HSE06 (partly with r²SCAN force constants) + T-matrix and Boltzmann transport gives a F dopant on an O site (F_O) in indium gallium zinc oxide (R3m) (ordered cell, site: O (nearest neighbors 1 Ga, 3 Zn), charge state: +1, defect conc.: 1e20 cm^-3, carrier scattering excluded) (remark: the same calculation in r2SCAN missed its lab check on dopants that give free carriers; the real, disordered material conducts heat much less well) an avg. phonon-defect scattering rate (ΔM only, f = 0.5 THz) of 9.9e-06 ns⁻¹, an avg. phonon-defect scattering rate (ΔM only, f = 1 THz) of 0.00016 ns⁻¹, an avg. phonon-defect scattering rate (ΔM only, f = 1.5 THz) of 0.00078 ns⁻¹, an avg. phonon-defect scattering rate (ΔM only, f = 2 THz) of 0.0025 ns⁻¹, an avg. phonon-defect scattering rate (ΔM only, f = 3 THz) of 0.015 ns⁻¹ and an avg. phonon-defect scattering rate (ΔM only, f = 4 THz) of 0.044 ns⁻¹.

ωB97M(2) with measured sublimation enthalpies predicts that the reaction MoO2F2(g) + 2 H2(g) + 2/3 NH3(g) → Mo(s) + 1/3 N2(g) + 2 H2O(g) + 2 HF(g) (remark: the same calculation in ωB97M-V missed its lab check) has an enthalpy of reaction at 298 K of 0.02 eV.

HSE06 ΔSCF on r²SCAN+rVV10 geometries gives a Si atom (in C3H9Si; bonded to 3 C, and to O of the surface) of the adsorbed product of the step O-H* + SiMe3(NMe2) → O-SiMe3* + HNMe2 on α-quartz SiO2(10-10) with 7.6 vicinal silanols per nm² (at a coverage of 0.76/nm²) (remark: not checked against measurements; the product may have lower forms) a Si 2p3/2 binding energy shift with respect to Si bound to one N and 3 C in gaseous (dimethylamino)trimethylsilane of 0.70 eV.

r²SCAN on r²SCAN+rVV10 geometries gives one Ar atom in organosilicate glass (SiCOH) with one methyl group to each Si (modelled as Si22C22O33H66) (at one cell's bottleneck, centred 2.17 Å from the nearest atom of the undisturbed glass, closest contact Ar to H 2.64 Å) (remark: not checked against measurements; the glass is a bond-switching model) an E_a for permeation (highest transition state on the easiest route through the glass vs. the free gas) of 0.45 eV and a migration barrier from the lowest-energy site to the highest saddle point on the most favorable path through the glass of 0.48 eV.